Computed values

[SCC-DFTB (tight binding)] hcp Ag in P6₃/mmc, +1% [0001] uniaxial strain (remark: without LO-TO splitting): top optical phonon = 106 cm-1
[PBE] V₃Ti₂Ge₃ in P6₃/mcm: net moment = 0.3 μB/atom
[PBEsol] Li₂InPb in P6₃/mmc: energy of formation = -0.1 eV/atom
[PBE] GaAl4P5 in I-4: hole mass (harmonic mean over directions) = 0.321 m_e
[PBE] Ba₂ZrFeO₆ in Fm3̄m: largest spin moment on one atom = 1.679 μB
[LDA] Ba₃Mo₂O₇ in I4/mmm (remark: doubtful: it includes the strain energy of another functional's geometry): energy of formation = -2.8 eV/atom
[PBE+D3(BJ)] VSnS₄ in P2/m: net moment = 0.1 μB/atom
[optB88-vdW] TaWS₂Te₂ in Cm: density of states within about 0.2 eV of the Fermi level = 0.632 states/eV per atom
[rigid-ion Morse (force field)] SrCaZr₂O₆ in Imm2, pressurized to 15 GPa: volume = 13 Å³/atom
[PBE+D3] Cu₂PbSnTe₄ in I4̄: density of states within about 0.2 eV of the Fermi level = 0.512 states/eV per atom
[r2SCAN] Ta₃NbC₂ in P2/m: energy of formation = -0.7 eV/atom
[PBEsol] anti-Th3P4-type La₄Bi₃: density of states within about 0.4 eV of the Fermi level = 0.949 states/eV per atom